DFT results

* alpha-Al2O3 in R-3c, Ga on Al's site, in its lowest form at each charge: DD-r²SCAN (remark: the supercell may bias an open shell's anisotropy; not checked against measurements) slope of the formation energy with tensile biaxial strain in the (001) plane (charge +1, Fermi level at the valence band top) -59 meV/%, slope of the formation energy with tensile strain under uniaxial stress along [100] (charge +1, Fermi level at the valence band top, minimum over orientations) -46 meV/%, slope of the formation energy with tensile strain under uniaxial stress along [100] (charge +1, Fermi level at the valence band top, maximum over orientations) -8 meV/%
* HfO2 in Pca21, C on O's site next to Mg on Hf's site, in its lowest form at each charge: DFT-r2SCAN (remark: the supercell may bias an open shell's anisotropy; not checked against measurements) slope of the formation energy with tensile biaxial strain in the (001) plane (charge +1, Fermi level at the valence band top) -31 meV/%, slope of the formation energy with tensile strain under uniaxial stress along [100] (charge +1, Fermi level at the valence band top) 33 meV/%
* magnesia, substitutional Cr on the Mg site, charge-state-specific ground-state geometry: DD-r²SCAN (remark: the supercell may bias an open shell's anisotropy; not checked against measurements) slope of the formation energy with tensile biaxial strain in the (001) plane (charge 0, minimum over orientations) -87 meV/%, slope of the formation energy with tensile biaxial strain in the (001) plane (charge 0, maximum over orientations) 21 meV/%, slope of the formation energy with tensile strain under uniaxial stress along [110] (charge 0, minimum over orientations) -41 meV/%, slope of the formation energy with tensile strain under uniaxial stress along [110] (charge 0, maximum over orientations) 10 meV/%
* monoclinic IGZO in P2/m, substitutional W on the In site, ordered cations, ground-state configuration in each charge state: DFT-r2SCAN (remark: the supercell may bias an open shell's anisotropy; not checked against measurements) slope of the formation energy with tensile biaxial strain in the (001) plane (charge +1, Fermi level at the valence band top) 90 meV/%, slope of the formation energy with tensile strain under uniaxial stress along [100] (charge +1, Fermi level at the valence band top) 1 meV/%